Simulation summary

r2SCAN+rVV10 gives an isolated Cu adatom on Ru(0001) with 25% Ta in the top layer (remark: the added element's arrangement is assumed) a nearest-neighbour distance to Ru at the saddle point for the most facile hop of 2.38 Å, a Δz from the clean surface's topmost atom, at the saddle point of the hop with the lowest activation energy of 1.96 Å, a net atomic charge from Bader analysis at the saddle of the easiest hop of -0.06 e and an adatom local spin magnetic moment, magnitude, by Hirshfeld analysis at the saddle of the minimum-barrier hop of 0.00 Bohr magnetons.